First-principles data

We ran PBE+D3(BJ) on an atomically thin sheet of SbNbTe4 (#31) (2 layers thick) and found that its nearest-neighbor distance averaged over all atoms is 2.874 Å, its thickness d from the bottommost to the topmost atom is 12.04 Å and its mean spacing of neighbouring layers is 7.260 Å.

We ran GGA-PBEsol on the (11-20) surface of KNaF2 (R-3m) (3.5 Å film) and found that its nearest-neighbor distance averaged over all atoms is 2.242 Å, its film thickness (nucleus to nucleus) is 2.041 Å and its separation of the closest pair of atoms is 2.165 Å.